First-principles data

DFT (r2SCAN) predicts that La7Y2BiP6S2 (2-1-16) (#148) has a γ_surf of 0.64 J/m2.

DFT (PBEsol) predicts that YGaAl (10-13) (#194) has a γ_surf of 1.34 J/m2.